DFT results

r²SCAN gives a ZnGaAlAs<sub>2</sub>Se(010) slab (Pmn2<sub>1</sub>) a valence band maximum below the vacuum level of 5.08 eV. r²SCAN gives Nb<sub>4</sub>VTe<sub>4</sub> (P2/m) a D<sub>calc</sub> of 7.27 g cm⁻³, a formation energy with respect to competing phases of 38 meV atom⁻¹, a cohesion energy of 4.85 eV per atom and a density of states at the Fermi level of 0.11 per eV per atom. r²SCAN gives aluminum oxide (Al<sub>2</sub>O<sub>3</sub>) (C2/c) a magnetization M of 0.00 μB/atom. r²SCAN+rVV10 gives ZnSn<sub>2</sub>SiO<sub>5</sub> (P-1) an E<sub>f</sub> of -1.93 eV per atom.